[r²SCAN+rVV10] GeSe (germanium monoselenide) [R3̄m, no. 166], (0001) face: γ_surf = 0.14 J m-2
[r²SCAN] LiLuMo2O8 [I-4], (112) surface: γ_surf = 0.58 J m-2